Computed values

Within HSE06-D3(BJ)//r2SCAN+rVV10, the reaction Si* + F* + CH4(g) → Si(CH3)* + HF(g) at a top Si atom (originally bonded to 3 O and 1 F) on amorphous SiO₂ with 4.1×10¹⁴ F atoms/cm² (cell area 1.45 nm²) (remark: not checked against measurements; one patch of a glass that a learned potential made) is found to have a ΔE of ligand uptake of 1.32 eV.